First-principles data

* 4H-SiC, As_Si-Ti_Si complex, 4H polytype, charge 0, spin 1/2, on the hexagonal site of Si and the quasi-cubic site of Si, about Cs symmetry, nucleus: C with 3 Si at 1.83 to 1.84 Å and 1 Ti at 2.07 Å, 2.07 Å from the atom with the most spin: r2SCAN on HSE06 geometries (remark: in a test radical the isotropic part was over 25% off the all-electron value) isotropic ¹³C hyperfine coupling a -5.81 MHz, axial ¹³C hyperfine coupling b (A∥ = a + 2b) 1.31 MHz
* amorphous Ga-Zn mixed oxide with a molar Ga-to-Zn ratio of 1:1, Ga atom (with a share of the trapped electrons; neighbours O at 1.87, 1.90 and 1.92 Å; nearest metal Zn at 2.32 Å; 4.51 Å from the defect) at interstitial H (charge -1; as a hydroxyl; nearest metals Zn at 2.3 Å, Zn at 2.4 Å, Ga at 2.6 Å, Zn at 2.9 Å and Ga at 2.9 Å): r2SCAN ΔSCF (remark: not checked against measurements; a learned potential made the glass; metals trap two of the electrons; includes a lasting rearrangement of the glass; without the cell's charged background, about 0.2 eV higher per unit of positive charge) core-level Ga 2p binding-energy shift (relative to its element's mean in the defect-free film) -0.45 eV
* near-interface V_Si at SiO2/4H-SiC(1-100), in 4H-SiC at 1.0 Å from interface 1, a (3C, 1O)-coordinated site: TASK (remark: one site in one model; one charge is only metastable; the defect moves or rebonds away from this site; includes a wider rearrangement of the stack; its rebonding leaves an atom further out short of a bond; the same calculation in HSE06 missed its lab check) transition level above valence band of 4H-SiC (-1/-4) 3.45 eV
* bare NiAl(110), ordered monolayer of the carboxylic acid C11H5F17O2 (R-COOH → RCOO* + ½ H2, R = 1H,1H,2H,2H-perfluorodecyl), 2.89 molecules per nm², 1 per cell: rev-vdW-DF2 (remark: this kind of calculation missed its lab check) monolayer thickness (from the uncoated surface's top atom to the molecules', not counting H) 12.7 Å
* zinc and tungsten co-doped Hf0.5Zr0.5O2, antipolar orthorhombic phase (Pbca), at 6.25% and 6.25% of cation sites, respectively, stress-free, Hf14Zr14Zn2W2O64 SQS supercell, one configuration: r2SCAN+rVV10 effective coordination number of Zn 5.9, mean bond length of Zn 2.149 Å, effective coordination number of Hf 6.8, mean bond length of Hf 2.130 Å, effective coordination number of Zr 6.7, mean bond length of Zr 2.141 Å
* Ru (P63/mmc), ordered alloy with Mo on 1 of 16 Ru sites, neutral Ru15Mo cell of symmetry P-6m2, in tension along [0001], other stresses relaxed: RPBE true tensile stress (at 1% tensile strain) 5.11 GPa, true tensile stress (at 2.5% tensile strain) 12.3 GPa, true tensile stress (at 5% tensile strain) 22.8 GPa, true tensile stress (at 7.5% tensile strain) 31.5 GPa, true tensile stress (at 10% tensile strain) 38.3 GPa, true tensile stress (at 10.6% tensile strain) 39.2 GPa
* F-43m CdTe host with nitrogen incorporated at 1.56% of the tellurium lattice positions (2.3×10²⁰ cm⁻³), neutral dopants in a periodic supercell, undoped r2SCAN+rVV10 lattice parameters: r²SCAN (remark: not checked against measurements) mean linear lattice strain if the cell were freed -0.402 %, linear lattice strain per dopant density -17.78 Å³, calculated change in the band gap from the dopants' lattice strain alone 0.039 eV
* gas-phase ligand-exchange reaction HfF4 + SiH(CH3)3 → HfHF3 + SiF(CH3)3: transition-state theory with Eckart tunneling on ωB97M-V//ωB97X-D3(BJ) (remark: not checked against measurements) log10 of the reaction probability per collision (100 °C, high-pressure limit) -15.5, log10 of the reaction probability per collision (200 °C, high-pressure limit) -13.3, log10 of the reaction probability per collision (300 °C, high-pressure limit) -11.9, log10 of the reaction probability per collision (400 °C, high-pressure limit) -10.9
* zinc-blende ZnSe (F-43m), Al on Zn's site next to a vacancy of Zn, charge -1, Cs symmetry, local vibrational mode: the 2nd highest of 3, mainly a stretch of Se-Al: r²SCAN harmonic wavenumber 336 cm-1, harmonic wavenumber (64-site cell, one k-point) 340 cm-1
* theta-Al2O3, point defect N_O, 3-fold Al-coordinated O site, mean distance 1.79 Å, total magnetic moment 0 μB for q = +1 and 1 μB for q = 0: HSE06 + one-dimensional multiphonon theory (remark: a lower electronic state was found; from an extrapolated curve; such values missed their lab check badly, and real capture can be far faster) direct multiphonon capture cross-section at 300 K (electron capture at charge +1) 1.5e-14 cm², direct multiphonon capture cross-section at 150 K (electron capture at charge +1) 2.8e-14 cm², direct multiphonon capture cross-section at 450 K (electron capture at charge +1) 1.1e-14 cm², direct multiphonon capture coefficient at 300 K (electron capture at charge +1) 2.8e-07 cm³/s, activation energy of the capture cross-section near 300 K (electron capture at charge +1) -0.02 eV
* a-Zn2SiO4, reaction Si-O + NH3 → Si-NH2 + H-O of one molecule with one Si-O bond, for cleavage of an individual 1.63 Å Si–O bond chosen for a low-lying transition state, target Si bearing 4 O, departing O shared by 1 Si and 2 Zn at 112° and 141° to that bond: r2SCAN+rVV10 (remark: a learned potential made the glass; the attacked bond doesn't fully break) calculated gap of the cell at Γ (at the transition state) 2.13 eV, calculated gap of the cell at Γ (in the product) 2.85 eV
* wurtzite GaN (P63mc), B on Ga's site next to interstitial Ga, charge 0, Cs symmetry, local vibrational mode: the 3rd highest of 4, in a phonon gap: PBEsol at r2SCAN's lattice (remark: its lab check passed, but had no case like this) harmonic wavenumber 413 cm-1
* ferroelectric orthorhombic HfO2, C_O-F_O complex, charge 0, spin 1/2, on the O site with 3 Hf at a mean 2.10 Å and the O site with 4 Hf at a mean 2.18 Å, about C1 symmetry, nucleus: O with 4 Hf at 2.14 to 2.25 Å, 2.53 Å from the atom with the most spin: r2SCAN on HSE06 geometries (remark: this charge is never the stable one; the electron may be partly the host's own; the sign means little, as η is near 1) quadrupole coupling eQVzz/h of ¹⁷O 1.06 MHz
* (110) surface of molybdenum, initially bare, with 4.8 chlorine atoms added per square nanometer, recoil ejection of Mo from the surface, θ = 0° kick along the outward normal to Mo, 9.989 eV, anchored by 10 Mo-Mo and 2 Mo-Cl bonds, 1.82 Å below the highest atom, 0.84 nm² cell, 0 K, single trajectory: r2SCAN molecular dynamics gain in potential energy (at 143.76 fs) 8.01 eV, gain in potential energy (at 192.88 fs) 8.07 eV, gain in potential energy (at 255.4 fs) 8.48 eV
* hydroxylated wurtzite ZnO(0001), with 5.6 bridging OH per nm², surface O atom (bonded to Zn, and to C of the adsorbate; accepting an H bond from O; 0.6 Å above the adsorbate-free surface's top heavy atom) beside intact adsorbed CO, coverage 0.92 per nm²: PBEsol ΔSCF on r2SCAN+rVV10 geometries (remark: the slab has an unscreened polarization field; the slab's own field lowers the top's lines by roughly 0.2 eV against the substrate's; a bond of the surface opens) core-level O 1s binding energy (from the vacuum level of the adsorbate-free surface, calibrated to one measured line) 534.66 eV, core-level O 1s binding-energy shift (relative to the substrate's own line) 1.14 eV
* sp²-bonded a-BN, reaction B-N + HBr → B-Br + H-N of one molecule with one B-N bond, one representative bond, d(B–N) = 1.44 Å, forming ∠B–N–B = 110° and 119°, attacked B bound to 3 N, leaving N to 3 B: r2SCAN+rVV10 (remark: barely checked against measurements; the glass is a bond-switching model; probably about 0.2 eV too low, to judge by coupled cluster on molecules; the highest of 3 saddles) transition-state energy (relative to the free gas and the empty glass) 2.81 eV, activation barrier (from the molecule's lowest state beside the bond) 2.32 eV
* CH3CH2I* dissociation into CH2CH2I* + H* on the Rh(111) surface at an acac coverage of 1.9 nm⁻², 1.57 nm² cell, acac: acetylacetonate: rev-vdW-DF2 C-H distance in the transition state (breaking bond) 1.54 Å, magnitude of the transition state's imaginary frequency (rigid slab) 889 cm-1, net Bader charge on the adsorbate in the transition state 0.19 e, zero-point correction to the forward barrier -0.15 eV
* the gas-phase ligand exchange TaH3Cp2 + AlH3 → TaH4Cp + AlH2Cp: PW6B95-D3(BJ)//ωB97X-D3(BJ) (remark: not checked against measurements) reaction enthalpy at 298 K 185.9 kJ/mol
* reaction Al(N(CH3)2)3Cl* → Al(N(CH3)2)2Cl* + N(CH3)2* on Al/Cu-terminated θ-CuAl2(101): rev-vdW-DF2 (remark: this method puts whole depositions too far uphill; the surface itself rearranges) reaction energy (each species adsorbed separately) -0.54 eV
* transition state for Si diffusion into Al-terminated Al3Ti(110), 1.4 × 10¹⁴ Si atoms/cm², between the preferred subsurface site in the top 2.15 Å and the preferred site 2.15–5 Å deep: rev-vdW-DF2 (remark: the saddle leads to a state with a displaced host atom) vibrational frequency of Si in the fixed host (lower of two modes across the path) 220 cm⁻¹, vibrational frequency of Si in the fixed host (higher of two modes across the path) 375 cm⁻¹
* the second transition state in the aqueous cleavage of the Ge-Si bond of Ge(SiH3)(OH)2-SiH3 (a cluster model of SiGe) by HF, 2 further explicit waters, etchant at 1 mol/L, direct path with no adduct; at this point: 2 H transfers: B3LYP-D4/C-PCM Ge-Si distance (bond to the leaving group) 4.120 Å, magnitude of the imaginary frequency 240 cm-1
* elementary step SiH3Cl* → SiH2Cl* + H* on the Si termination of tetragonal WSi2(112) at 6.4 nm⁻² Br precoverage, slab cell with a surface area of 1.24 nm²: optB88-vdW//rev-vdW-DF2 (remark: the same calculation in rev-vdW-DF2 missed its lab check on clean surfaces' barriers; the layer has a lower arrangement that the search missed; the surface itself rearranges; the layer rearranges into a higher form than its reference, and a lower one may exist) energy of the transition state relative to the gas-phase reactant 0.89 eV
* Pca2₁ Hf0.5Zr0.5O2 with 6.25% Al on cation sites and 3.12% H on anion sites, stress-free, single Hf15Zr15Al2O62H2 special quasirandom structure, collective polarization reversal through the Pbcm intermediate with oxygen crossing the cation planes: GGA-PBEsol (remark: not checked against measurements) switching barrier 155.5 meV per formula unit, energy of the reversed state relative to the start, with the dopants left in place 30.9 meV per formula unit, spontaneous polarization (half the charge switched along c) 72.8 μC/cm²
* gas-phase dissociation SnMe3(NCO) → SnMe2(NCO) + CH3: CCSD(T)//ωB97X-D3(BJ) (remark: not checked against measurements) bond dissociation energy at 0 K 3.00 eV